Simulation summary

HSE06 run on Ga vacancy with added H near the interface of Al2O3 on As-terminated In0.5Ga0.5As(001), distance from interface 1 5.4 Å, within In0.5Ga0.5As, upper (001) face ending in As and adjoining Al2O3 (remark: one site in one model; includes a wider rearrangement of the stack; this method missed its lab check) finished: +2/0 trap level above the In0.5Ga0.5As valence band edge = 0.16 eV, 0/-2 trap level above the In0.5Ga0.5As valence band edge = 0.27 eV